Simulation summary

Q: What does r2SCAN give for an O atom (bonded to 1 In and 2 Ga; 3.89 Å from the defect) at interstitial H (charge +1; as a hydroxyl; nearest metals Ga at 2.5 Å, In at 2.6 Å, In at 2.9 Å, Ga at 3.1 Å and Ga at 3.2 Å) in amorphous indium-gallium oxide (1:1 In:Ga) (remark: such values missed their lab check; a learned potential made the glass)?
A: The ¹⁷O quadrupole coupling constant (C_Q) is 4.60 MHz and the EFG asymmetry parameter η is 0.37.

Q: What does LAK on r2SCAN geometries give for an O atom (bonded to 1 In and 3 Zn; 3.99 Å from the defect) at interstitial H (charge +1; as a hydroxyl; nearest metals Zn at 2.5 Å, In at 2.7 Å, Zn at 2.7 Å, In at 2.8 Å and In at 3.5 Å) in amorphous In-Ga-Zn oxide (In:Ga:Zn = 2:1:2) (remark: such values missed their lab check; a learned potential made the glass; includes a lasting rearrangement of the glass)?
A: The ¹⁷O quadrupole coupling constant (C_Q) is 2.67 MHz.